First-principles data

Compound; Case; Functional; Remark; Quadrupole coupling eQVzz/h of ⁷⁵As [MHz]
zincblende gallium arsenide; Ga_{As}–V_{As} complex, charge +2, spin 1/2, about Cs symmetry, nucleus: As with 4 Ga at 2.43 to 2.46 Å, 4.02 Å from the atom with the most spin, mean of 2 alike; PBEsol on HSE06 geometries; "probably depends on the cell's size; rough, as it's sensitive to the k-mesh"; -15.1